Mo2STe3 in P-6m2, P3m1-type order, 12% pairs of dissimilar atoms by rev-vdW-DF2 => energy per atom referenced to the P3m1-ordered phase with 22% unlike pairs 10.73 meV/atom